DFT results

With DFT-PBEsol, we obtain for monoclinic BiMnCa₂O₆ (C2/m) (remark: not the ground state) an E_form of -2.07 eV/atom.
With DFT-r2SCAN, we obtain for the (112̄0) surface of rhombohedral Cd₃Mg₂S₄Se (R3m) (4.1 Å thin film) an ionisation energy of 6.23 eV.
Calculations on Mg2Ni3Si (R-3m) with SCAN yield an electronic density of states near the Fermi level (within about 0.4 eV) of 0.412 states/eV per atom.
Calculations on orthorhombic Pd₅CoFe₆ (Immm) with DFT-PBEsol yield a softest optical mode frequency at q = 0 (negative if unstable) of 93.35 cm⁻¹.